Simulation summary

* GdH2Cl [R-3m]: r²SCAN+rVV10 in-plane (ab) electron effective mass 2.8 m₀, electron effective mass me* along the c direction 49 m₀
* KFe3(HPO4)2(H2PO4)F2 [C2/c]: r²SCAN+U me* along b 28 m₀